Calculated properties

Q: What does PBEsol give for ordered In0.25Al0.75N (P3m1, No. 156) (at 6 GPa)?
A: The lowest optical phonon at the zone centre (negative if imaginary) is 90.68 cm⁻¹ and the mean electronic relative permittivity is 5.286.

Task: estimate the PBE result for Co5Cu (P-6m2, No. 187) (-3% biaxial strain in the (0001) plane).
Answer: strain normal to the (0001) plane 1.806 %